Li2MgSi (P-43m), Al on Mg's site, site 3c at 0 0.5 0.5, in the growth that favours it most by r²SCAN with HSE06 band edges => defect formation energy E^f for a mid-gap Fermi level 0.32 eV
alpha-sodium aluminum hexahydride, (001) slab, H-terminated, with 2 Na beneath, from the bulk band edges by r2SCAN => electron affinity (EA) 1.13 eV
AlVO3 (P-1), (001) surface, ending in V over 3 O by r²SCAN+U => filled surface-state level above Ev 0.14 eV, isotropic part of the surface stress tensor (positive for tension) -0.8 N/m
lithium azide (LiN3) (C2/m), sulfur dopant on a nitrogen site (S_{N}), 4i, frac. coords. 0.38 0 0.26, atomic μ fixed by the host's decomposition phases by r²SCAN with HSE06 band edges (remark: further charges may be stable) => defect formation energy at the valence band maximum (q = +1) 2.25 eV, defect formation energy at the valence band maximum (q = 0) 4.34 eV, defect formation energy at the valence band maximum (q = -1) 7.04 eV